First-principles data

According to SevenNet-l3i5 (machine-learned potential), IrCu3 in P6_3/mmc has a V/N of 12.8 Å³ per atom.
At the Stillinger-Weber (force field) level, ordered Cd0.5Zn0.5Se in Pmn2_1 shows a V/N of 25.1 Å³ per atom.